Simulation summary

[r²SCAN on r²SCAN+rVV10 geometries] TaN(100) (cubic, clean, distorted), C atom (bonded to 3 H and C; one of 2 alike) of intact adsorbed Ru(EtCp)2, at a coverage of 0.65/nm² (remark: the thin slab distorts; the surface is metastable, as it has a lower form; a lower magnetic state wasn't used; partly dissociated, with a bond stretched by over 18%; a bond of the surface opens; the hole is probably overscreened in this small cell; a charge-transfer final state, so the main line may lie higher): Bader charge on C in the core-hole state, including the charge of the hole = -1.11 e, adsorbate Bader electron gain in the core-hole state (overstates charge transfer) = 0.66
[r²SCAN on r²SCAN+rVV10 geometries] bare Pd(111), C atom (in CO; bonded to O, and to 3 Pd of the surface) of the adsorbed product of the step CoCp(CO)2 → Co(C5H5)(CO)* + CO*, coverage 0.95 per nm² (remark: may be in another magnetic state; the product may have lower forms): Q_Bader of C (ground state) = 0.87 e, Bader charge on C in the core-hole state, including the charge of the hole = 0.15 e, adsorbate Bader electron gain in the core-hole state (overstates charge transfer) = 1.17
[r²SCAN on r²SCAN+rVV10 geometries] bare (010) surface of NiSi (space group Pnma, b < a and b < c), C atom (bonded to 3 H and C; one of 6 alike) of intact adsorbed W(NtBu)2(NMe2)2, at a coverage of 0.44/nm² (remark: the thin slab distorts; the surface is metastable, as it has a lower form; partly dissociated, with a bond stretched by over 18%): Q_Bader of C (ground state) = 0.03 e, highest minus lowest initial-state C 1s core-level shift (CLS) among like atoms = 0.46 eV
[r²SCAN on r²SCAN+rVV10 geometries] pristine GaN (10-10) facet, C atom (in C4H10AlO; bonded to 3 H and C; one of 2 alike) of reacted AlMe2(OiPr) (split into C4H10AlO (on Ga and N) and CH3 (on Ga)), at a coverage of 1.01/nm² (remark: other products may be lower): Q_Bader of C (ground state) = 0.05 e, Bader charge on C in the core-hole state, including the charge of the hole = -1.11 e, adsorbate Bader electron gain in the core-hole state (overstates charge transfer) = 0.15, highest minus lowest initial-state C 1s core-level shift (CLS) among like atoms = 0.30 eV
[r²SCAN on r²SCAN+rVV10 geometries] pristine AlN (10-10) facet, C atom (in C9H17N2Zr; bonded to H, 2 C and Zr; one of 5 alike) of reacted ZrCp(NMe2)3 (split into C9H17N2Zr (on Al and N) and C2H6N (on Al)), at a coverage of 0.59/nm² (remark: other products may be lower): Q_Bader of C (ground state) = -0.23 e, Bader charge on C in the core-hole state, including the charge of the hole = -1.28 e, adsorbate Bader electron gain in the core-hole state (overstates charge transfer) = 0.26, highest minus lowest initial-state C 1s core-level shift (CLS) among like atoms = 0.21 eV
[r²SCAN on r²SCAN+rVV10 geometries] Ru(0001) surface with a 1/4 ML p(2×2) oxygen adlayer in hcp hollow sites, C atom (bonded to N and 3 C; one of 2 alike) of intact adsorbed SiH2(NHtBu)2, at a coverage of 0.57/nm² (remark: at best metastable, as a reacted form is lower): Q_Bader of C (ground state) = 0.42 e, Bader charge on C in the core-hole state, including the charge of the hole = -0.68 e, adsorbate Bader electron gain in the core-hole state (overstates charge transfer) = 0.30
[r2SCAN meta-GGA] hexagonal boron nitride, pair made of boron on the nitrogen site and a carbon substitutional on nitrogen (B_N–C_N), at the measured lattice, charge +3, atom: C with 4 B at 1.54 to 1.59 Å, part of the defect: QTAIM atomic charge of C in the ground state = -2.58 e
[r²SCAN on r²SCAN+rVV10 geometries] Pt(111), with a quarter layer of O in fcc hollows (2×2), C atom (in C5H5Ru; bonded to H, 2 C and Ru; one of 5 alike) of the adsorbed product of the step RuCp2 → Ru(C5H5)* + C5H5*, coverage 0.94 per nm² (remark: the program warned about the relaxation's electronic state; the product may have lower forms): Q_Bader of C (ground state) = -0.06 e, Bader charge on C in the core-hole state, including the charge of the hole = -1.21 e, adsorbate Bader electron gain in the core-hole state (overstates charge transfer) = 0.85, highest minus lowest initial-state C 1s core-level shift (CLS) among like atoms = 0.39 eV